Calculated properties

1. half-Heusler ZrRuSb, compare: mixture: RPBE V_RPBE 21.64 A^3/atom, RPBE formation energy -0.549 eV/atom